Calculated properties

Ga4N3As (Pm, No. 6), P incorporated on the As sublattice, 1 in 4 by PBEsol → density of states within about 0.4 eV of the Fermi level 0.053 states/eV per atom
Ti5Sn3 (P63/mcm, No. 193) by r2SCAN+rVV10+SOC → density of states within about 0.4 eV of the Fermi level 0.821 states/eV per atom